First-principles data

Within DFT-r2SCAN, Hf4AuH3 in P-4m2 is found to have a V/N of 14 Å³/atom. Within DFT-HSE06, Mo3HSF23 in I4mm is found to have a calculated lowest direct bandgap of 4.78 eV. CsTlTi2O5 in P2_1/c was studied in DFT-r2SCAN, where its V/N equals 18 Å³/atom. Within DFT-r2SCAN, an Y2CoRu(111) slab in Fm-3m is found to have a surface energy per unit area of 1.4 J m-2.